{"compound": "PtTiS3Te", "space_group": "P3m1, #156", "method": "HSE06 hybrid DFT", "computed band gap E_g [eV]": 0.00}
{"compound": "GaAl4NPAs3", "space_group": "Cm, #8", "method": "HSE06 hybrid DFT", "computed band gap E_g [eV]": 1.18}
{"compound": "TaN", "space_group": "I41md", "system": "+1.6% biaxial strain in the (001) plane", "method": "HSEsol", "computed band gap E_g [eV]": 1.05, "observed": "unstrained TaN (ε, hexagonal B35): band gap = 0 eV (a metal, no gap)"}
{"compound": "Ti3Si", "space_group": "Pm-3n, #223", "method": "GW (G0W0 from PBE)", "computed band gap E_g [eV]": 0.00}
{"compound": "Hg6S5Se", "space_group": "C222", "method": "HSE06 hybrid DFT", "computed band gap E_g [eV]": 0.27}
{"compound": "RbGeSbBr6", "space_group": "P312, #149", "system": "uniaxially strained by -1% along [0001]", "method": "DD-PBE0", "computed band gap E_g [eV]": 4.17}
{"compound": "Ga4AlPAs4", "space_group": "R3m", "system": "-2.25% biaxial strain in the (0001) plane, other dimensions held", "method": "r2SCAN meta-GGA", "computed band gap E_g [eV]": 1.44}
{"compound": "SrGa3Si", "space_group": "I4mm", "method": "HISS", "computed band gap E_g [eV]": 0.00}